Simulation summary

formula, symmetry, case, theory, remark, result, measured
triclinic Ag16Cu8OsO4(PO4)7, P1, -, r²SCAN, -, calculated density 6.36 g/cm^3; decomposition energy (negative if stable) 93 meV atom⁻¹; cohesive energy per atom 4.27 eV/atom, -
BaTiO3, Amm2, interstitial Ni, "r2SCAN, against HSE06's band edges", -, "donor level below the CBM 0.00 eV; deepest defect energy level (above the VBM or below the CBM, whichever is closer) 1.00 eV", -
orthorhombic Gd3CuO6, Cmc2_1, -, r2SCAN+U, the magnetic order is undecided, total magnetic moment per atom 1.9 μB per atom, -
IrS4, C2/m, -, r²SCAN, -, total magnetic moment per atom 0.0 μB per atom, -
orthorhombic Sr2Ga, Pnma, -, r2SCAN+rVV10, -, average volume per atom 39 Å^3/atom, -
rhombohedral Sb, -, -, r2SCAN+rVV10, -, calculated density 6.59 g/cm^3; decomposition energy (negative if stable) 0 meV atom⁻¹; cohesive energy per atom 2.80 eV/atom; N(E_F) 0.07 per eV per atom, "density = 6684 kg/m³ (α, 293 K), cohesive energy = 2.7 eV per atom (0 K)"
hexagonal RbCo2Al9, P6/mmm, -, r²SCAN, -, calculated density 3.48 g/cm^3; decomposition energy (negative if stable) -13 meV atom⁻¹; cohesive energy per atom 3.82 eV/atom; N(E_F) 0.28 per eV per atom, -
Y4AgSe3, R-3m, -, r2SCAN+rVV10, -, average volume per atom 24 Å^3/atom, -